At the r²SCAN+rVV10 level, a substrate-free ZrO2 film 6 cation layers thick, cut parallel to the (001) plane of the monoclinic P21/c crystal (2×1, no adsorbates, 1 Zn_Zr + 1 V_O / 54 Å², dopants in the outermost cation layer) (remark: not checked against measurements) shows a solution energy, taking up wurtzite ZnO and giving off monoclinic ZrO2 of -0.131 eV per Zn and a ΔE_vac(doped) − ΔE_vac(undoped) with ΔE_vac taken as dopant-side face minus far face of -0.57 eV.